Simulation summary

| Crystal | Symmetry | Case | Functional | Remark | Surface energy σ [J m-2] |
|---|---|---|---|---|---|
| V2MoAu | P4/mmm | (110) surface, 11.0 Å film | PET-OMat-S (machine-learned potential) | - | 1.98 |
| Pb2SnSeTe2(11-20) slab | P3m1 | 8.9 Å thick film | HISS+SOC | doubtful: it includes the strain energy of another functional's geometry | 0.16 |
| Pt5NiGe4(010) slab | Amm2 | 5.2 Å thick film | MACE-MPA-0 (machine-learned potential) | - | 1.09 |
| Pb4SSe2Te(110) slab | P4/mmm | 12.3 Å thick film | r²SCAN | - | 0.10 |
| Mg7In2Ga2(100) slab | C2/m | 6.8 Å thick film | HSE06 | doubtful: it includes the strain energy of another functional's geometry | 0.69 |
| IrRh2NiAl4(10-10) slab | R-3m | 3.6 Å thick film | HISS | doubtful: it includes the strain energy of another functional's geometry | 2.37 |
| Al2SiS(110) slab | I-42d | 7.8 Å thick film | HSE06 | - | 0.78 |
| Ta4AlGe(100) slab | I422 | 9.4 Å thick film | PBEsol | - | 2.82 |
| CsCNSe | Pnma | (100) surface, 4.0 Å film | PBEsol | - | 0.10 |
| La2Y3(10-11) slab | R-3m | 9.3 Å thick film | HSE06 | doubtful: it includes the strain energy of another functional's geometry | 1.00 |
| K2CuNbSe4 | Fddd | (010) surface, 10.0 Å film | BEEF-vdW | doubtful: it includes the strain energy of another functional's geometry | 0.30 |
| CaScAu4 | P4/mmm | (110) surface, 10.1 Å film | WC | doubtful: it includes the strain energy of another functional's geometry | 1.07 |